When CdZn4S5 in R3m (+2.4% biaxial strain in the (10-10) plane) is calculated with PBEsol, the conduction-band effective mass is 0.15 m0.

We ran GLLB-SC on B₆N₅P in No. 155 (remark: doubtful) and found that its conduction-band effective mass is 0.95 m0.

When PbGeCl6 in P312 is calculated with revPBE (remark: doubtful), the conduction-band effective mass is 2.30 m0.

When As₂Ga₂InP in No. 44 is calculated with SCAN, the conduction-band effective mass is 0.05 m0.